Ce$_{3}$HfO$_{8}$ (space group Pm$\bar{3}$m, cubic)
functional: DFT-PBEsol
remark: doubtful: the cell and its end members may not have kept one structure
mixing enthalpy with respect to Fm$\bar{3}$m CeO$_{2}$ and Fm$\bar{3}$m HfO$_{2}$: 42.60 meV/atom